First-principles data

Compound; System; Method; Shortest bond length between an Zn atom of the adsorbate and an As atom of the surface [angstrom]; Largest Δd(Zn-C) on adsorption [angstrom]
ZnEt2 adsorbed on GaAs(100)-(2×2), ending in As dimers with one H each; coverage 0.78 per nm², intact; r2SCAN+rVV10; 2.95; 0.013